Calculated properties

Sr3PbTi2O9 (P-3m1) by DFT-LDA (remark: doubtful: it includes the strain energy of another functional's geometry) → formation energy -2.98 eV per atom
SrTa2O6 (C2/m), +1.5% biaxial strain in the (100) plane, other dimensions held by HSE06 hybrid DFT → electron effective mass 1.13 electron masses
Au2In2Te3S (C2) by AK13 → electron effective mass 0.15 electron masses
Ca2HfSe4 (P21/m) by DFT (PBEsol) → theoretical band gap 1.59 eV
MnCo4Al2Cd (Pmmm) by DFT (PBEsol) → formation energy -0.17 eV per atom
Co3Al4 (I4/mmm), +1.5% biaxial strain in the (001) plane by DFT (PBEsol) → magnetic moment 0.34 μB per atom
InAlO3 (R3c) by r2SCAN meta-GGA → volume 10.2 Å³ per atom
Cs6OTe2 (P-3m1), 0.5 GPa by r2SCAN meta-GGA → volume 41.9 Å³ per atom